Computed values

fluorite-type SiO2; DFT-LDA; structural energy difference relative to the C2221 form: 950.7 meV/atom